{"formula": "PbZrO3", "sg": "P4mm", "case": "on the lattice of PbTiO3", "xc": "r²SCAN", "average nearest-neighbor distance ⟨dNN⟩ [Å]": 2.074, "average distance from the Zr site to its 5 nearest neighbors [Å]": 1.992}